Simulation summary

Within PET-MAD-S 1.6 (machine-learned potential), MgInAl2Si2(100) surface (Pmn2_1) (7.9 Å slab) is found to have a surface energy σ of 0.73 J m-2. WSiGe(0001) surface (P3_212) (6.7 Å slab) was studied in r²SCAN, where its surface energy σ equals 1.73 J m-2. Within GGA-PBEsol, ordered Hf0.5Ti0.5O2(010) surface (P2_12_12) (10.2 Å slab) is found to have a surface energy σ of 1.27 J m-2. The (110) surface of CoRuAl2 (P4/mmm) (8.2 Å film) was studied in PW91 (remark: doubtful: it includes the strain energy of another functional's geometry), where its surface energy σ equals 2.27 J m-2. rock-salt lead monotelluride(110) surface (Fm-3m) (9.1 Å slab) was studied in PET-OMat-S (machine-learned potential), where its surface energy σ equals 0.19 J m-2. Al2Cu(100) surface (C2/m) (13.4 Å slab) was studied in GGA-PBE, where its surface energy σ equals 0.85 J m-2. Within GGA-PBE, B1 lead monoselenide(110) surface (15.4 Å slab) is found to have a surface energy σ of 0.37 J m-2. Within SCAN, the (110) face of AlSb (aluminium antimonide) (6.6 Å slab) is found to have a surface energy σ of 0.72 J m-2. TaSiC2(11-20) surface (P3m1) (9.7 Å slab) was studied in SevenNet-l3i5 (machine-learned potential), where its surface energy σ equals 1.64 J m-2. Within r²SCAN, the (110) face of AlN (aluminium nitride) (F-43m) (4.6 Å slab) is found to have a surface energy σ of 2.64 J m-2. TiAu4(001) surface (I4/m) (7.9 Å slab) was studied in EAM (force field), where its surface energy σ equals 1.06 J m-2. Within PBE+D3(BJ), the (001) surface of β-SbO2 (C2/c) (9.1 Å film) (remark: doubtful: it includes the strain energy of another functional's geometry) is found to have a surface energy σ of 1.43 J m-2. The (010) face of iridarsenite (iridium diarsenide) (P2_1/c) (12.2 Å slab) was studied in MACE-MPA-0+D3(BJ) (machine-learned potential), where its surface energy σ equals 1.78 J m-2. Within GGA-PBEsol, TiPtSi2(100) surface (Pmn2_1) (5.4 Å slab) (remark: doubtful: it includes the strain energy of another functional's geometry) is found to have a surface energy σ of 2.00 J m-2. Within BLYP, hexagonal tungstic oxide(11-20) surface (P6/mmm) (8.6 Å slab) is found to have a surface energy σ of 1.27 J m-2. Within EAM (force field), body-centered cubic elemental tantalum(001) surface (16.4 Å slab) is found to have a surface energy σ of 2.03 J m-2. In experiments on Ta (bcc, Im-3m), the mean surface energy is 2.9 J/m² (best value, extrapolated to 0 K). Ag3Pd(111) surface (Pm-3m) (9.4 Å slab) was studied in EAM (force field), where its surface energy σ equals 1.03 J m-2. FeB-type zirconium monosilicide(010) surface (3.8 Å slab) was studied in GGA-PBE, where its surface energy σ equals 1.87 J m-2. Fe3CoB2(110) surface (Fmm2) (7.0 Å slab) was studied in r²SCAN (remark: doubtful: it includes the strain energy of another functional's geometry), where its surface energy σ equals 2.59 J m-2. The (001) face of Ni (nickel) (7.0 Å slab) was studied in MACE-MPA-0 (machine-learned potential), where its surface energy σ equals 3.18 J m-2. In the lab, Ni (Fm-3m) shows a mean surface energy of 1.9 J/m² (solid-vapour, near melting point). The (010) face of CsI3 (caesium triiodide) (Pnma) (10.2 Å slab) was studied in LDA (remark: doubtful: it includes the strain energy of another functional's geometry), where its surface energy σ equals 0.11 J m-2. Within GGA-PBE, B1 lead sulphide(110) surface (10.4 Å slab) (remark: doubtful: it includes the strain energy of another functional's geometry) is found to have a surface energy σ of 0.45 J m-2. ordered W0.5Mo1.5N(100) surface (Imm2) (4.2 Å slab) was studied in r2SCAN+rVV10 (remark: doubtful: it includes the strain energy of another functional's geometry), where its surface energy σ equals 2.44 J m-2. Within LAK, the (11-20) surface of Cs2PtC2 (P-3m1) (11.5 Å film) (remark: doubtful: it includes the strain energy of another functional's geometry) is found to have a surface energy σ of 0.32 J m-2. Co2Pd(11-20) surface (P-3m1) (3.8 Å slab) was studied in PET-OMat-S (machine-learned potential), where its surface energy σ equals 1.93 J m-2. rutile germanium oxide(100) surface (P4_2/mnm) (6.7 Å slab) was studied in GGA-PBE, where its surface energy σ equals 0.82 J m-2. Within PET-OMat-S (machine-learned potential), L12 cerium trialuminide(111) surface (19.9 Å slab) is found to have a surface energy σ of 0.96 J m-2. Within LDA, the (010) face of SnS (stannous sulfide) (Pnma) (8.1 Å slab) is found to have a surface energy σ of 0.57 J m-2. Within PET-OMat-S (machine-learned potential), Cs2SnBr2I4(110) surface (Imm2) (6.6 Å slab) is found to have a surface energy σ of 0.03 J m-2. The (100) surface of GaAl2As3 (I-4m2) (4.1 Å film) was studied in GGA-PBE, where its surface energy σ equals 0.53 J m-2. Within LDA, FeCoNi2(110) surface (P4mm) (6.9 Å slab) (remark: doubtful: it includes the strain energy of another functional's geometry) is found to have a surface energy σ of 3.33 J m-2. Within PET-MAD-S 1.6 (machine-learned potential), CaMg2Sb2(0001) surface (P-3m1) (22.7 Å slab) is found to have a surface energy σ of 0.60 J m-2.